Simulation summary

formula  symmetry  system  theory  remark  result
Ti₃BN  P2₁/m  -  r2SCAN meta-GGA  -  mass density 4.77 g/cm^3; ΔE vs. competing phases 46 meV atom⁻¹; cohesive energy (E_coh) 6.18 eV/atom; DOS at the Fermi level 0.62 per eV per atom
Cs2CuMnSe2S2  Fdd2  neutral Cu vacancy  r2SCAN meta-GGA  -  ΔM_tot per vacancy 1 μB
Ba₂Pa₂O₇  Fd3̄m  (111) surface  r2SCAN+rVV10  may be polar  surface energy per unit area 1.20 J/m²
NaBaPd  Pnma  -  r2SCAN meta-GGA  -  ΔEf -0.32 eV/atom